* rhombohedral Li2GeI2Br2 in No. 166: the study of doping limits (r²SCAN+rVV10, against HSE06's band edges) p-type pinning energy relative to the VBM 0.34 eV, n-type Fermi-level limit below E_C 1.44 eV, doping limit (lesser of n-type and p-type) 0.34 eV
* zinc-blende Ge0.5Si0.5 in No. 216: the study of doping limits (r²SCAN, against HSE06's band edges) p-type pinning energy relative to the VBM -1.50 eV, n-type Fermi-level limit below E_C -0.68 eV
* rhombohedral ordered CdTe0.5Se0.5 in No. 160: the study of doping limits (r²SCAN+rVV10, against HSE06's band edges) p-type pinning energy relative to the VBM -0.30 eV, n-type Fermi-level limit below E_C -0.73 eV
* rhombohedral RbSmS2 in No. 166: the study of doping limits (r²SCAN, against HSE06's band edges) p-type pinning energy relative to the VBM 0.19 eV, n-type Fermi-level limit below E_C -0.73 eV
* hexagonal InGaO3 in No. 194: the study of doping limits (r²SCAN, against HSE06's band edges) p-type pinning energy relative to the VBM 1.22 eV, n-type Fermi-level limit below E_C -1.59 eV
* orthorhombic ordered In0.8Ga0.2Te in No. 63: the study of doping limits (r²SCAN+rVV10, against HSE06's band edges) p-type pinning energy relative to the VBM -0.61 eV, n-type Fermi-level limit below E_C -0.28 eV
* rhombohedral CaSe in No. 166: the study of doping limits (r²SCAN, against HSE06's band edges) p-type pinning energy relative to the VBM -0.62 eV, n-type Fermi-level limit below E_C -0.77 eV, max(n-type doping limit below CBM, p-type doping limit above VBM) -0.62 eV
* tetragonal Cu3PSe2S2 in No. 113: the study of doping limits (r²SCAN, against HSE06's band edges) p-type pinning energy relative to the VBM -0.79 eV, n-type Fermi-level limit below E_C 0.90 eV
* tetragonal Cd2ZnBeSe4 in No. 82: the study of doping limits (r²SCAN, against HSE06's band edges) p-type pinning energy relative to the VBM -0.28 eV, n-type Fermi-level limit below E_C -0.22 eV, max(n-type doping limit below CBM, p-type doping limit above VBM) -0.22 eV
* tetragonal Ca15OsO16 in No. 123: the study of doping limits (r²SCAN, against HSE06's band edges) p-type pinning energy relative to the VBM -1.98 eV, n-type Fermi-level limit below E_C 3.74 eV
* InTe in P-6m2: the study of doping limits (r²SCAN+rVV10, against HSE06's band edges) p-type pinning energy relative to the VBM -0.70 eV
* tetragonal AgCuCdGeS4 in No. 82: the study of doping limits (r²SCAN, against HSE06's band edges) p-type pinning energy relative to the VBM 0.49 eV, n-type Fermi-level limit below E_C 0.51 eV, doping limit (lesser of n-type and p-type) 0.49 eV
* monoclinic In2SiO5 in No. 15: the study of doping limits (r²SCAN, against HSE06's band edges) p-type pinning energy relative to the VBM 1.17 eV, n-type Fermi-level limit below E_C -1.26 eV
* InGeF7 in P-1: the study of doping limits (r²SCAN, against HSE06's band edges) p-type pinning energy relative to the VBM 0.97 eV
* hexagonal CsScO2 in No. 194: the study of doping limits (r²SCAN, against HSE06's band edges) p-type pinning energy relative to the VBM 0.58 eV, n-type Fermi-level limit below E_C 1.85 eV
* orthorhombic MgSi2B12 in No. 36: the study of doping limits (r²SCAN, against HSE06's band edges) p-type pinning energy relative to the VBM 0.68 eV, n-type Fermi-level limit below E_C 1.19 eV, doping limit (lesser of n-type and p-type) 0.68 eV